{"formula": "In0.75Al0.25As/In0.1875Al0.8125As0.25Sb0.75 on GaSb(001)", "xc": "HSE06 + spin-orbit coupling", "conduction-band offset (In0.1875Al0.8125As0.25Sb0.75 minus In0.75Al0.25As) [eV]": 1.03, "valence-band offset (In0.75Al0.25As minus In0.1875Al0.8125As0.25Sb0.75) [eV]": -0.203, "calculated Eg(In0.75Al0.25As) [eV]": 0.631, "calculated Eg(In0.1875Al0.8125As0.25Sb0.75) [eV]": 1.46}
{"formula": "InAs–AlAsSb (62.5% Sb) heterointerface grown on In0.75Al0.25As(001)", "xc": "HSE06 + spin-orbit coupling", "conduction-band offset (AlAs0.375Sb0.625 minus InAs) [eV]": 1.14, "valence-band offset (InAs minus AlAs0.375Sb0.625) [eV]": 0.0273, "calculated Eg(InAs) [eV]": 0.316, "calculated Eg(AlAs0.375Sb0.625) [eV]": 1.48}
{"formula": "AlAsSb (75% Sb)–CdSSe (81.25% Se) heterointerface grown on GaSb(110)", "xc": "HSE06 + spin-orbit coupling", "remark": "this method failed a lab check: barrier for electrons", "conduction-band offset (CdS0.1875Se0.8125 minus AlAs0.25Sb0.75) [eV]": -1.20}
{"formula": "InGaAs (56.25% In)–InAlAs (50% In) heterointerface grown on InP(001)", "xc": "HSE06 + spin-orbit coupling", "conduction-band offset (In0.5Al0.5As minus In0.5625Ga0.4375As) [eV]": 0.534, "valence-band offset (In0.5625Ga0.4375As minus In0.5Al0.5As) [eV]": 0.294, "calculated Eg(In0.5625Ga0.4375As) [eV]": 0.601, "calculated Eg(In0.5Al0.5As) [eV]": 1.43}
{"formula": "InGaN (37.5% In)–AlGaN (56.25% Al) heterointerface grown on ZnO(0001)", "xc": "HSE06 + spin-orbit coupling", "conduction-band offset (Al0.5625Ga0.4375N minus In0.375Ga0.625N) [eV]": 1.51, "calculated Eg(In0.375Ga0.625N) [eV]": 1.87, "calculated Eg(Al0.5625Ga0.4375N) [eV]": 3.95}
{"formula": "InGaAs (93.75% In)–InAlP (75% In) heterointerface grown on In0.625Al0.375As(001)", "xc": "HSE06 + spin-orbit coupling", "conduction-band offset (In0.75Al0.25P minus In0.9375Ga0.0625As) [eV]": 0.791, "valence-band offset (In0.9375Ga0.0625As minus In0.75Al0.25P) [eV]": 0.535, "calculated Eg(In0.9375Ga0.0625As) [eV]": 0.341, "calculated Eg(In0.75Al0.25P) [eV]": 1.67}
{"formula": "NaTaO3/AgTaO3 on LaGaO3(001)", "xc": "a dielectric-dependent hybrid + spin-orbit coupling", "remark": "this method failed a lab check: barrier for electrons", "conduction-band offset (AgTaO3 minus NaTaO3) [eV]": -0.280}
{"formula": "Ge–Si heterointerface grown on Si(001)", "experiment": "the interface of Si with Ge: conduction band offset = 0.15 eV (Si's edge is the higher, 298 K, n-n heterojunction, Ge grown on cleaved Si, current-voltage), valence band offset = 0.4 eV (in size, (111) face, Si deposited on cleaved Ge(111), photoemission)", "xc": "HSE06 + spin-orbit coupling", "conduction-band offset (Si minus Ge) [eV]": -0.392, "valence-band offset (Ge minus Si) [eV]": 1.06, "calculated Eg(Ge) [eV]": 0.455, "calculated Eg(Si) [eV]": 1.12}
{"formula": "In0.375Ga0.625As0.875Sb0.125–Al0.125Ga0.875As0.625Sb0.375 heterointerface grown on InP(001)", "xc": "HSE06 + spin-orbit coupling", "conduction-band offset (Al0.125Ga0.875As0.625Sb0.375 minus In0.375Ga0.625As0.875Sb0.125) [eV]": 0.424, "valence-band offset (In0.375Ga0.625As0.875Sb0.125 minus Al0.125Ga0.875As0.625Sb0.375) [eV]": -0.117, "calculated Eg(In0.375Ga0.625As0.875Sb0.125) [eV]": 0.502, "calculated Eg(Al0.125Ga0.875As0.625Sb0.375) [eV]": 0.809}
{"formula": "HgCdTe (68.75% Hg)–Hg0.375Cd0.625S0.3125Te0.6875 heterointerface grown on CdTe(110)", "xc": "HSE06 + spin-orbit coupling", "conduction-band offset (Hg0.375Cd0.625S0.3125Te0.6875 minus Hg0.6875Cd0.3125Te) [eV]": -0.0210, "valence-band offset (Hg0.6875Cd0.3125Te minus Hg0.375Cd0.625S0.3125Te0.6875) [eV]": 0.261, "calculated Eg(Hg0.6875Cd0.3125Te) [eV]": 0.107, "calculated Eg(Hg0.375Cd0.625S0.3125Te0.6875) [eV]": 0.347}
{"formula": "SrSn0.5Ti0.5O3/SrSnO3 on Ba0.5Pb0.5TiO3(001)", "xc": "a dielectric-dependent hybrid + spin-orbit coupling", "remark": "this method failed a lab check: barrier for electrons", "conduction-band offset (SrSnO3 minus SrSn0.5Ti0.5O3) [eV]": -1.16}
{"formula": "In0.5Al0.0625Ga0.4375As–InAlP (68.75% In) heterointerface grown on InP(001)", "xc": "HSE06 + spin-orbit coupling", "conduction-band offset (In0.6875Al0.3125P minus In0.5Al0.0625Ga0.4375As) [eV]": 0.653, "valence-band offset (In0.5Al0.0625Ga0.4375As minus In0.6875Al0.3125P) [eV]": 0.440, "calculated Eg(In0.5Al0.0625Ga0.4375As) [eV]": 0.742, "calculated Eg(In0.6875Al0.3125P) [eV]": 1.83}